DFT results

According to r2SCAN-D4//ωB97X-D3(BJ), the electron-induced cleavage of a free Ni(CO)2(NH3) molecule into neutral Ni(CO)(NH3), the CO⁺ fragment ion and 2 outgoing electrons (remark: not checked against measurements) has a thermochemical threshold at 0 K of 15.39 eV.
At the ωB97M-V//ωB97X-D3(BJ) level, the gas-phase dissociative ionization e⁻ + PdCp(NH2) → Pd(NH2) + Cp⁺ + 2 e⁻ (remark: not checked against measurements) shows a thermochemical threshold at 0 K of 10.42 eV.
At the B2GP-PLYP-D3(BJ)//ωB97X-D3(BJ) level, the gas-phase dissociative electron attachment e⁻ + GeCl4(NHMe2) → GeCl4⁻ + HNMe2 (remark: not checked against measurements) shows a thermochemical threshold at 0 K of -1.49 eV.
According to ωB97M-V//ωB97X-D3(BJ), the gas-phase dissociative electron attachment e⁻ + GaMe2(NMe2) → GaMe(NMe2)⁻ + CH3 (remark: not checked against measurements) has a thermochemical threshold at 0 K of 2.02 eV.
At the CCSD(T)//ωB97X-D3(BJ) level, the gas-phase dissociative electron attachment e⁻ + GeMe2F2 → GeMeF2 + CH3⁻ (remark: not checked against measurements) shows a thermochemical threshold at 0 K of 3.53 eV.
According to B2GP-PLYP-D3(BJ)//ωB97X-D3(BJ), the gas-phase dissociative ionization e⁻ + RhCp(N2) → Rh(N2) + Cp⁺ + 2 e⁻ (remark: not checked against measurements; a ground state's spin is unsure) has a thermochemical threshold at 0 K of 11.35 eV.
At the r2SCAN-D4//ωB97X-D3(BJ) level, the EI fragmentation NbI + e⁻ → I⁺ + Nb + 2e⁻ in the gas phase (remark: not checked against measurements; includes a large, rough spin-orbit shift) shows a thermochemical threshold at 0 K of 13.55 eV.
According to PBE0-D3(BJ)//ωB97X-D3(BJ), the gas-phase dissociative electron attachment e⁻ + MoO(NMe2)2 → MoO(NMe2)⁻ + NMe2 (remark: not checked against measurements) has a thermochemical threshold at 0 K of 2.44 eV.
According to r2SCAN-D4//ωB97X-D3(BJ), the gas-phase dissociative electron attachment e⁻ + SnCl2(NEtMe) → SnCl(NEtMe) + Cl⁻ (remark: not checked against measurements) has a thermochemical threshold at 0 K of -1.11 eV.
At the B2GP-PLYP-D3(BJ)//ωB97X-D3(BJ) level, the gas-phase dissociative ionization e⁻ + GeH3(NHtBu) → GeH3 + NHtBu⁺ (rearranged) + 2 e⁻ (remark: not checked against measurements) shows a thermochemical threshold at 0 K of 8.27 eV.
At the CCSD(T)//ωB97X-D3(BJ) level, the gas-phase dissociative ionization e⁻ + MoOF4 → MoOF3⁺ + F + 2 e⁻ (remark: not checked against measurements; some of this molecule's thresholds have a large triples correction) shows a thermochemical threshold at 0 K of 13.48 eV.
At the r2SCAN-D4//ωB97X-D3(BJ) level, the gas-phase dissociative ionization e⁻ + InMe(OMe) → In(OMe)⁺ + CH3 + 2 e⁻ (remark: not checked against measurements) shows a thermochemical threshold at 0 K of 8.88 eV.